Computed values

Au₃V₂ (space group P4/nmm)
functional: GGA-PBEsol
remark: doubtful
lowest optical phonon frequency at Γ (imaginary shown as negative): 43.86 cm⁻¹

Au₄SnSr (space group F4̄3m), lanthanum-for-strontium substitution (La_Sr), sublattice concentration 1/4
functional: AM05
remark: doubtful: it includes the strain energy of another functional's geometry
substitutional energy: -0.47 eV

La₆S₂SbTe₃ (space group C2/m), phosphorus-for-sulfur substitution (P_S), sublattice concentration 1/6
functional: r2SCAN meta-GGA
substitutional energy: 0.81 eV

(112̄0) KO₂Tl surface (space group R3̄m), slab thickness = 6.9 Å
functional: mBEEF
remark: doubtful: it includes the strain energy of another functional's geometry
surface formation energy: 0.45 J/m2

Y3InN2 (space group P63/mmc), neutral Y-on-In antisite, 36-atom cell
functional: r2SCAN meta-GGA
mean radial displacement of the defect's first coordination shell (positive outward): 0.039 Å
maximum atomic displacement in the host lattice: 0.083 Å

ordered YP₀.₇₅Sb₀.₂₅ (space group Cmmm)
functional: PET-MAD-S 1.6 (machine-learned potential)
ΔEf: -1.73 eV atom⁻¹

GeI₂La₂ (space group P3̄m1), 2D sheet, 3-layer stack
functional: r²SCAN+rVV10
CBM depth below vacuum: 4.50 eV

zinc blende boron monophosphide (space group F4̄3m), cadmium-for-boron substitution (Cd_B), sublattice concentration 1/27
functional: DSH
remark: doubtful
total spin moment ms of the cell: 0.250 μB
largest local magnetic moment (spin contribution): 0.024 μB

BrH₂Lu (space group R3̄m), 2D sheet, 2-layer stack
functional: HSEsol
CBM depth below vacuum: 2.92 eV

(100) ordered Ga₀.₅Al₀.₅Sb surface (space group Pmn2₁), slab thickness = 4.3 Å
functional: rev-vdW-DF2
CBM depth below vacuum: 3.97 eV

B₂FeNb₂ (space group P4/mbm), neutral niobium vacancy (V_Nb), 30-atom cell, chemical potentials of the pure elements
functional: GGA-PBEsol
formation enthalpy: 5.03 eV

Pb4Cd3S5Te2 (space group P1), neutral Te-on-Pb antisite (site 2 of 4), 28-atom cell
functional: GGA-PBEsol
mean radial displacement of the defect's first coordination shell (positive outward): 0.037 Å
maximum atomic displacement in the host lattice: 0.390 Å

Sc4Au3In (space group R-3m), (11-20) surface, 9.6 Å film
functional: r2SCAN meta-GGA
surface formation energy: 1.13 J/m2

Mo₄Sc₃ (space group I4/mmm)
functional: HISS
calculated electronic band gap: 0.00 eV

TaMoRu3Pt3 (space group P-6m2), Fe substituting for Ru, 1 in 9
functional: r2SCAN meta-GGA
substitutional energy: 0.47 eV

BiTeO4 (space group P1), I substituting for Te (3-fold site), 1 in 8
functional: rev-vdW-DF2
calculated largest spacing between adjacent energy levels near the Fermi level: 1.219 eV
calculated energy separation between the highest filled and lowest empty states: 0.000 eV

Cr₂S₄Zr, thin film exposing the (001) face, roughly 11 angstroms thick, using the ordered phase's crystallographic axes, outermost sulfur atoms replaced by oxygen
functional: GGA-PBEsol
electronic DOS in a window of about ±0.2 eV centered on the Fermi energy: 0.356 states/eV per atom
spin polarisation in the vicinity of the Fermi level: 0.34 %
largest local magnetic moment (spin contribution): 2.466 μB

(101̄0) RhYZn surface (space group P6̄2m), slab thickness = 6.1 Å
functional: r²SCAN+rVV10
electronic DOS in a window of about ±0.2 eV centered on the Fermi energy: 0.498 states/eV per atom

AlGaIn₂Sc₈ (space group Imm2)
functional: DFT-LDA
remark: doubtful: it includes the strain energy of another functional's geometry
ΔEf: -0.42 eV atom⁻¹

(100) Co₈Fe surface (space group I4/mmm), slab thickness = 11.1 Å
functional: MEAM (force field)
surface formation energy: 2.18 J/m2

Sr8Ag (space group I4/mmm)
functional: GGA-PBEsol
bulk modulus: 13 GPa

As₃GaIn₃P (space group P1), carbon-for-arsenic substitution (C_As) (next to 4 In), sublattice concentration 1/12
functional: r2SCAN meta-GGA
substitutional energy: 3.04 eV

H₄KNa₃S₄ (space group P1)
functional: HSE06 hybrid DFT
median of the optical transition energies: 8.730 eV

(001) BrMnSbSe₂ surface (space group Pnma), slab thickness = 12.7 Å
functional: r2SCAN meta-GGA
remark: not the ground state
largest local magnetic moment (spin contribution): 4.548 μB